DFT results

Al5 B1 O9 (Cmc21) by G0W0 from r2SCAN -> calculated E_g (G0W0) 8.35 eV
Sc1 Si1 W1 (P-62m) by LDA -> mean formation energy of a set of vacancies 2.42 eV